ThOs2Sn [Fm-3m] by HSE06 => calculated band gap 0.39 eV
In4BrCl3 [R3] by r2SCAN+rVV10 => formation energy from the elements -0.91 eV per atom
monoclinic NaLa<sub>2</sub>OsO<sub>6</sub> [P2<sub>1</sub>/c, #14] by r2SCAN => transport spin polarization for the optimal current direction 0.0 %, largest altermagnetic splitting between spin-up and spin-down bands 0.00 eV, mean altermagnetic spin-splitting energy ⟨ΔE⟩ 0.000 eV, energy of the lowest non-altermagnetic order relative to the lowest altermagnetic order -0.6 meV per magnetic atom
MgAuIn [Pnma] by r2SCAN => bulk modulus 74 GPa
rhombohedral Rh<sub>2</sub>Bi<sub>3</sub>Sb<sub>3</sub> [R-3, #148] by PBE => calculated band gap 0.00 eV
tetragonal CoBC<sub>4</sub>N<sub>4</sub> [P4<sub>2</sub>/mcm, #132] by r2SCAN => D<sub>calc</sub> 2.14 g/cc, energy relative to the most stable decomposition products 415 meV atom⁻¹, cohesion energy 5.92 eV per atom
cubic K<sub>3</sub>HgCl<sub>3</sub> [Pm-3m, #221] by HSE06 => calculated band gap 3.71 eV
cubic PbI<sub>2</sub> [Pa-3, #205] by PBE => D<sub>calc</sub> 5.91 g/cc, energy relative to the most stable decomposition products 63 meV atom⁻¹, cohesion energy 2.47 eV per atom [experiment: PbI2 (P-3m1): cohesive energy = 2.02 eV per atom (heats of formation); PbI2 (hexagonal, layered, P-3m1): density = 6.2 g/cm³]
monoclinic Ra<sub>2</sub>NdBiO<sub>6</sub> [C2/m, #12] by r2SCAN => volume per atom 17.3 Å³/atom
LiBO2 [I-42d] by diffusion Monte Carlo on cohesion (with LDA's fixed nodes, against r2SCAN) => change in cohesive energy on going from DFT to diffusion QMC 0.02 eV per atom
triclinic Mn<sub>2</sub>(PO<sub>4</sub>)(OH)·5H<sub>2</sub>O [P1, #1] by r2SCAN+U+rVV10 => formation energy from the elements -1.43 eV per atom
KSnCl3 [P21/m] by r2SCAN+rVV10 => formation energy from the elements -1.66 eV per atom
monoclinic La<sub>2</sub>BiH<sub>3</sub> [C2/m, #12] by HSE06 => calculated smallest direct band-gap energy E<sub>g</sub>,dir 1.08 eV, D<sub>calc</sub> 7.08 g/cc, energy relative to the most stable decomposition products 10 meV atom⁻¹
FI₃Th [C2/m, #12] by r2SCAN+rVV10 => magnetic moment per atom 0.00 μB/atom
monoclinic FeGa<sub>4</sub>N<sub>5</sub> [C2, #5] by r2SCAN+rVV10 => magnetic moment per atom 0.00 μB/atom
monoclinic Fe(OH)<sub>3</sub> [Cc, #9] by r2SCAN => calculated smallest direct band-gap energy E<sub>g</sub>,dir 1.91 eV